DFT results

Task: estimate the Boltzmann equation in r2SCAN+rVV10 result for GeTeSe in P21/m, no. 11.
Answer: share of the lattice thermal conductivity that is tunnelling between modes at 300 K by the Boltzmann equation in r2SCAN 4.85 % and mean width of the phonons, as a share of their frequency, in r2SCAN with dispersion forces at 300 K 3.0 %

Q: What does Boltzmann equation in r2SCAN+rVV10 give for Ga4SiSb2Te in I-42m?
A: The share of the lattice thermal conductivity that is tunnelling between modes at 300 K by the Boltzmann equation in r2SCAN is 0.59 %, the ratio of the best direction's lattice thermal conductivity to the worst's at 300 K by the Boltzmann equation in r2SCAN is 1.17, the lattice thermal conductivity in its worst direction at 300 K by the Boltzmann equation in r2SCAN is 11.92 W/(m K), the mean width of the phonons, as a share of their frequency, at 300 K by the Boltzmann equation in r2SCAN is 0.62 % and the mean lattice thermal conductivity in r2SCAN with dispersion forces at 300 K is 13.25 W/(m K).

Q: What does Boltzmann equation in r2SCAN give for Lu2WO6 in P2/c, no. 13?
A: The share of the lattice thermal conductivity that is tunnelling between modes at 300 K by the Boltzmann equation in r2SCAN is 10.00 %, the ratio of the best direction's lattice thermal conductivity to the worst's at 300 K by the Boltzmann equation in r2SCAN is 1.30, the lattice thermal conductivity in r2SCAN at 300 K in the worst direction is 4.38 W/(m K), the mean width of the phonons, as a share of their frequency, at 300 K by the Boltzmann equation in r2SCAN is 2.00 % and the mean lattice thermal conductivity at 300 K by the Boltzmann equation in r2SCAN is 5.10 W/(m K).

Task: estimate the Boltzmann equation in r2SCAN+rVV10 result for Mo2TeSe3 in P3m1.
Answer: share of the lattice thermal conductivity that is tunnelling between modes at 300 K by the Boltzmann equation in r2SCAN 0.16 %, ratio of the best direction's lattice thermal conductivity to the worst's at 300 K by the Boltzmann equation in r2SCAN 22.22, lattice thermal conductivity in r2SCAN with dispersion forces at 300 K in the worst direction 1.74 W/(m K), mean width of the phonons, as a share of their frequency, in r2SCAN with dispersion forces at 300 K 0.3 % and mean lattice thermal conductivity at 300 K by the Boltzmann equation in r2SCAN 26.30 W/(m K)

Task: estimate the Boltzmann equation in r2SCAN result for MgMoN2 in P63/mmc, no. 194.
Answer: share of the lattice thermal conductivity that is tunnelling between modes at 300 K by the Boltzmann equation in r2SCAN 0.25 %, ratio of the lattice thermal conductivity in r2SCAN at 300 K in the best direction to that in the worst 2.2, lattice thermal conductivity in r2SCAN at 300 K in the worst direction 30.53 W/(m K), mean width of the phonons, as a share of their frequency, in r2SCAN at 300 K 0.4 % and mean lattice thermal conductivity at 300 K by the Boltzmann equation in r2SCAN 55.02 W/(m K)

Task: estimate the Boltzmann equation in r2SCAN result for Zn2Si2SbAs3 in C2, no. 5.
Answer: share of the lattice thermal conductivity that is tunnelling between modes at 300 K by the Boltzmann equation in r2SCAN 0.42 %, ratio of the best direction's lattice thermal conductivity to the worst's at 300 K by the Boltzmann equation in r2SCAN 1.11, lattice thermal conductivity in its worst direction at 300 K by the Boltzmann equation in r2SCAN 15.77 W/(m K), mean width of the phonons, as a share of their frequency, at 300 K by the Boltzmann equation in r2SCAN 0.53 % and mean lattice thermal conductivity at 300 K by the Boltzmann equation in r2SCAN 16.52 W/(m K)

Q: What does Boltzmann equation in r2SCAN give for K2PtC2 in P-3m1, no. 164?
A: The share of the lattice thermal conductivity that is tunnelling between modes at 300 K by the Boltzmann equation in r2SCAN is 2.00 %, the ratio of the best direction's lattice thermal conductivity to the worst's at 300 K by the Boltzmann equation in r2SCAN is 9.12, the lattice thermal conductivity in its worst direction at 300 K by the Boltzmann equation in r2SCAN is 2.31 W/(m K), the mean width of the phonons, as a share of their frequency, in r2SCAN at 300 K is 2.4 % and the mean lattice thermal conductivity in r2SCAN at 300 K is 8.56 W/(m K).

Task: estimate the Boltzmann equation in r2SCAN result for half-Heusler NbRuSb in F-43m.
Answer: share of the lattice thermal conductivity that is tunnelling between modes at 300 K by the Boltzmann equation in r2SCAN 0.42 %, ratio of the best direction's lattice thermal conductivity to the worst's at 300 K by the Boltzmann equation in r2SCAN 1.00, lattice thermal conductivity in its worst direction at 300 K by the Boltzmann equation in r2SCAN 23.48 W/(m K), mean width of the phonons, as a share of their frequency, at 300 K by the Boltzmann equation in r2SCAN 0.34 % and mean lattice thermal conductivity in r2SCAN at 300 K 23.5 W/(m K)

Task: estimate the Boltzmann equation in r2SCAN result for NaScCl4 in Pbcn, no. 60.
Answer: share of the lattice thermal conductivity that is tunnelling between modes at 300 K by the Boltzmann equation in r2SCAN 35.00 %, ratio of the best direction's lattice thermal conductivity to the worst's at 300 K by the Boltzmann equation in r2SCAN 1.74, lattice thermal conductivity in its worst direction at 300 K by the Boltzmann equation in r2SCAN 0.63 W/(m K), mean width of the phonons, as a share of their frequency, at 300 K by the Boltzmann equation in r2SCAN 5.90 % and mean lattice thermal conductivity in r2SCAN at 300 K 0.80 W/(m K)

Task: estimate the Boltzmann equation in r2SCAN result for Cu2AlBS4 in I-4, no. 82.
Answer: share of the lattice thermal conductivity that is tunnelling between modes at 300 K by the Boltzmann equation in r2SCAN 2.05 %, ratio of the best direction's lattice thermal conductivity to the worst's at 300 K by the Boltzmann equation in r2SCAN 1.21, lattice thermal conductivity in its worst direction at 300 K by the Boltzmann equation in r2SCAN 6.60 W/(m K), mean width of the phonons, as a share of their frequency, at 300 K by the Boltzmann equation in r2SCAN 2.02 % and mean lattice thermal conductivity in r2SCAN at 300 K 7.07 W/(m K)

Q: What does Boltzmann equation in r2SCAN give for NiV2O6 in P-1, no. 2?
A: The share of the lattice thermal conductivity that is tunnelling between modes at 300 K by the Boltzmann equation in r2SCAN is 9.00 % and the mean width of the phonons, as a share of their frequency, in r2SCAN at 300 K is 1.6 %.

Task: estimate the Boltzmann equation in r2SCAN result for Y2AgS in Cmcm, no. 63.
Answer: share of the lattice thermal conductivity that is tunnelling between modes at 300 K by the Boltzmann equation in r2SCAN 3.00 % and mean width of the phonons, as a share of their frequency, at 300 K by the Boltzmann equation in r2SCAN 1.30 %

Q: What does Boltzmann equation in r2SCAN+rVV10 give for Cu2GaAlSe4 in I-4?
A: The share of the lattice thermal conductivity that is tunnelling between modes at 300 K by the Boltzmann equation in r2SCAN is 1.00 %, the ratio of the best direction's lattice thermal conductivity to the worst's at 300 K by the Boltzmann equation in r2SCAN is 1.04, the lattice thermal conductivity in its worst direction at 300 K by the Boltzmann equation in r2SCAN is 7.30 W/(m K), the mean width of the phonons, as a share of their frequency, at 300 K by the Boltzmann equation in r2SCAN is 1.60 % and the mean lattice thermal conductivity at 300 K by the Boltzmann equation in r2SCAN is 7.49 W/(m K).

Task: estimate the Boltzmann equation in r2SCAN+rVV10 result for Sr4GeAs4 in P-43n, no. 218.
Answer: share of the lattice thermal conductivity that is tunnelling between modes at 300 K by the Boltzmann equation in r2SCAN 22.13 %, ratio of the best direction's lattice thermal conductivity to the worst's at 300 K by the Boltzmann equation in r2SCAN 1.00, lattice thermal conductivity in its worst direction at 300 K by the Boltzmann equation in r2SCAN 1.89 W/(m K), mean width of the phonons, as a share of their frequency, at 300 K by the Boltzmann equation in r2SCAN 1.52 % and mean lattice thermal conductivity in r2SCAN with dispersion forces at 300 K 1.89 W/(m K)

Q: What does Boltzmann equation in r2SCAN give for Be2TeS in I-42d?
A: The share of the lattice thermal conductivity that is tunnelling between modes at 300 K by the Boltzmann equation in r2SCAN is 0.00 %, the ratio of the best direction's lattice thermal conductivity to the worst's at 300 K by the Boltzmann equation in r2SCAN is 1.12, the lattice thermal conductivity in its worst direction at 300 K by the Boltzmann equation in r2SCAN is 30.81 W/(m K), the mean width of the phonons, as a share of their frequency, at 300 K by the Boltzmann equation in r2SCAN is 0.40 % and the mean lattice thermal conductivity in r2SCAN at 300 K is 32.1 W/(m K).

Task: estimate the Boltzmann equation in r2SCAN result for YCrO3 in Pnma.
Answer: share of the lattice thermal conductivity that is tunnelling between modes at 300 K by the Boltzmann equation in r2SCAN 3.92 % and mean width of the phonons, as a share of their frequency, at 300 K by the Boltzmann equation in r2SCAN 1.39 %

Q: What does Boltzmann equation in r2SCAN give for H-NdBO3?
A: The share of the lattice thermal conductivity that is tunnelling between modes at 300 K by the Boltzmann equation in r2SCAN is 13.22 %, the ratio of the best direction's lattice thermal conductivity to the worst's at 300 K by the Boltzmann equation in r2SCAN is 1.71, the lattice thermal conductivity in r2SCAN at 300 K in the worst direction is 1.93 W/(m K), the mean width of the phonons, as a share of their frequency, at 300 K by the Boltzmann equation in r2SCAN is 2.81 % and the mean lattice thermal conductivity at 300 K by the Boltzmann equation in r2SCAN is 2.72 W/(m K).

Q: What does Boltzmann equation in r2SCAN give for orthorhombic LaScO3?
A: The share of the lattice thermal conductivity that is tunnelling between modes at 300 K by the Boltzmann equation in r2SCAN is 8.54 %, the ratio of the best direction's lattice thermal conductivity to the worst's at 300 K by the Boltzmann equation in r2SCAN is 1.17, the lattice thermal conductivity in its worst direction at 300 K by the Boltzmann equation in r2SCAN is 4.71 W/(m K), the mean width of the phonons, as a share of their frequency, in r2SCAN at 300 K is 2.6 % and the mean lattice thermal conductivity at 300 K by the Boltzmann equation in r2SCAN is 5.13 W/(m K).

Q: What does Boltzmann equation in r2SCAN+rVV10 give for HgCdTe2 in P-4m2, no. 115?
A: The share of the lattice thermal conductivity that is tunnelling between modes at 300 K by the Boltzmann equation in r2SCAN is 8.00 %, the ratio of the best direction's lattice thermal conductivity to the worst's at 300 K by the Boltzmann equation in r2SCAN is 1.17, the lattice thermal conductivity in its worst direction at 300 K by the Boltzmann equation in r2SCAN is 0.79 W/(m K), the mean width of the phonons, as a share of their frequency, at 300 K by the Boltzmann equation in r2SCAN is 5.60 % and the mean lattice thermal conductivity at 300 K by the Boltzmann equation in r2SCAN is 0.88 W/(m K).

Task: estimate the Boltzmann equation in r2SCAN+rVV10 result for ZrGe2O6 in P-31m, no. 162.
Answer: share of the lattice thermal conductivity that is tunnelling between modes at 300 K by the Boltzmann equation in r2SCAN 2.27 %, ratio of the best direction's lattice thermal conductivity to the worst's at 300 K by the Boltzmann equation in r2SCAN 1.11, lattice thermal conductivity in its worst direction at 300 K by the Boltzmann equation in r2SCAN 17.27 W/(m K), mean width of the phonons, as a share of their frequency, at 300 K by the Boltzmann equation in r2SCAN 1.14 %, mean lattice thermal conductivity at 300 K by the Boltzmann equation in r2SCAN 18.53 W/(m K) and mean lattice thermal conductivity in r2SCAN with dispersion forces at 300 K in grains of 20 nm 6.716 W/(m K)

Task: estimate the Boltzmann equation in r2SCAN result for Zn3Hf2O7 in Cmc21, no. 36.
Answer: share of the lattice thermal conductivity that is tunnelling between modes at 300 K by the Boltzmann equation in r2SCAN 17.00 %, ratio of the best direction's lattice thermal conductivity to the worst's at 300 K by the Boltzmann equation in r2SCAN 1.06, lattice thermal conductivity in r2SCAN at 300 K in the worst direction 3.28 W/(m K), mean width of the phonons, as a share of their frequency, at 300 K by the Boltzmann equation in r2SCAN 3.02 % and mean lattice thermal conductivity at 300 K by the Boltzmann equation in r2SCAN 3.39 W/(m K)

When LuVO4 (I41/amd) is measured, the thermal conductivity is 7.5 W/(m K) (single crystal, along a, undoped, approximate literature average).
Q: What does Boltzmann equation in r2SCAN give for scheelite-type LuVO4 in I41/a?
A: The share of the lattice thermal conductivity that is tunnelling between modes at 300 K by the Boltzmann equation in r2SCAN is 5.74 %, the ratio of the best direction's lattice thermal conductivity to the worst's at 300 K by the Boltzmann equation in r2SCAN is 1.24, the lattice thermal conductivity in its worst direction at 300 K by the Boltzmann equation in r2SCAN is 5.42 W/(m K), the mean width of the phonons, as a share of their frequency, at 300 K by the Boltzmann equation in r2SCAN is 1.81 % and the mean lattice thermal conductivity in r2SCAN at 300 K is 6.3 W/(m K).

Q: What does Boltzmann equation in r2SCAN give for CaBiO3 in R3, no. 146?
A: The share of the lattice thermal conductivity that is tunnelling between modes at 300 K by the Boltzmann equation in r2SCAN is 11.74 %, the ratio of the best direction's lattice thermal conductivity to the worst's at 300 K by the Boltzmann equation in r2SCAN is 1.15, the lattice thermal conductivity in its worst direction at 300 K by the Boltzmann equation in r2SCAN is 3.30 W/(m K), the mean width of the phonons, as a share of their frequency, at 300 K by the Boltzmann equation in r2SCAN is 3.54 % and the mean lattice thermal conductivity at 300 K by the Boltzmann equation in r2SCAN is 3.64 W/(m K).

Task: estimate the Boltzmann equation in r2SCAN+rVV10 result for ScInTe3 in Cmc21, no. 36.
Answer: share of the lattice thermal conductivity that is tunnelling between modes at 300 K by the Boltzmann equation in r2SCAN 2.34 %, lattice thermal conductivity in its worst direction at 300 K by the Boltzmann equation in r2SCAN 0.64 W/(m K), mean width of the phonons, as a share of their frequency, at 300 K by the Boltzmann equation in r2SCAN 1.71 % and mean lattice thermal conductivity at 300 K by the Boltzmann equation in r2SCAN 2.56 W/(m K)